Computed values

| formula | space group | theory | result |
|---|---|---|---|
| Mg8RhIn2 | Immm | r2SCAN | mean Bader charge (Mg) 1.41 e; mean Bader charge (Rh) -5.30 e; mean Bader charge (In) -2.99 e |
| BiNbO4 | P-1 | r2SCAN | mean Bader charge (Bi) 2.03 e; mean Bader charge (Nb) 2.86 e; mean Bader charge (O) -1.22 e |